Simulation summary

magnesium cadmium indium oxide (MgCdIn4O8) in F-43m / LDA / mixing energy relative to CdIn2O4 and MgIn2O4 in the Fd-3m structure: 7.205 meV/atom